We ran DFT (r2SCAN) on Fe4TiSi3 [P4/mmm, no. 123] (temp. 300 K) and found that its frequency below which heat is carried in 100 nm grains (50%) is 216 cm-1 and its frequency below which heat is carried in 100 nm grains (90%) is 331 cm-1. When electron transport in YP3O9 (yttrium metaphosphate) [Cc, no. 9] is calculated with HSE06 with spin–orbit coupling, the highest power factor over relaxation time (300 K) is 3.1 ×10¹⁰ W/(m K² s), the highest power factor over relaxation time (600 K) is 8.5 ×10¹⁰ W/(m K² s) and the highest power factor over relaxation time (900 K) is 15 ×10¹⁰ W/(m K² s).